Calculated properties

With DFT-HSE06, we obtain for interstitial H near the interface of Al2O3 on As-terminated In0.5Ga0.5As(001) (9.2 Å into the In0.5Ga0.5As from interface 1, the upper As-terminated (001) face of In0.5Ga0.5As against Al2O3, bonded to 1 As + 1 In at charge +1, bonded to 1 Ga at charge -1) (remark: one site in one model; a metastable level; its depth differs with its charge; this method missed its lab check) a thermodynamic charge-state transition energy (0/-1) from the valence band top of In0.5Ga0.5As of 0.41 eV, a distance below the In0.5Ga0.5As CBM of the Fermi level at which charge states 0 and -1 have equal formation energy of 0.11 eV, a (0/-1) charge transition level above the a-Al2O3 VBM of 4.47 eV and a CTL (0/-1) depth below the a-Al2O3 CBM of 0.97 eV.